DFT results

At the r²SCAN level, a (10-17) slab of ilmenite-type ZnSnO3 (O-terminated, with ZnO and SnO beneath) shows a filled surface states above valence top of 0.50 eV and a tensile surface stress averaged over directions of 1.0 N/m.
According to HSE06, the (10-2) surface of Bi3AsS6 (space group P21/m) (ending in S over S and BiAsS2, from the bulk band edges) has an electron affinity of 4.91 eV.
At the HSE06 level, the (101) surface of Cs2WO4 (space group Pnma) (ending in 2 O over Cs, from the bulk band edges) shows an electron affinity of 0.59 eV.
At the r²SCAN level, a (010) slab of laffittite (AgHgAsS3) (S-terminated, with Hg beneath, from the bulk band edges) shows an electron affinity of 4.61 eV.
At the DD-RSH-CAM level, Li on Mg's site in Mg2GeO4 (space group Fd-3m) (remark: further charges may be stable) shows a transition level above valence band (0/-1) of 2.49 eV and a transition level below conduction band (0/-1) of 4.72 eV.
At the r²SCAN level, a (112) slab of Hf3TiO8 (space group I-42m) (terminated by 2 O, with O beneath, from the bulk band edges) shows an ionization potential of 7.72 eV.
According to r²SCAN, Ga at infinite dilution in Ir3Si (space group I4/mcm) (remark: it replaces Si) has a heat of solution at saturation of 0.26 eV and a change of volume of 2.3 Å³ per solute atom.
At the HSE06 level, diffusion of aluminum-site tin via aluminum vacancies in wurtzite AlN (space group P63mc) (-2 charge state) shows a migration barrier (within the (0 0 1) plane) of 2.73 eV and a top of the highest hop in which the guest moves of 1.45 eV.
At the HSE06 level, the (010) surface of BaTi8O16 (space group P-1) (ending in half a plane of Ba over 2 O, from the bulk band edges) shows an electron affinity of 2.67 eV.
At the r2SCAN+rVV10 with HSE06 band edges level, Dy on Te's site in TeSe2 (space group R-3m) (in the growth that favours it most) shows a formation energy with Fermi level in mid gap of 0.59 eV.
At the r2SCAN+rVV10 level, La3As2 (space group R-3m) shows a nearest neighbours (La–As) of 3.00 Å.
At the HSE06 level, a (110) slab of InGaSb2 (space group I-42d) (Sb-terminated, with InGa beneath, from the bulk band edges) shows an electron affinity of 4.22 eV.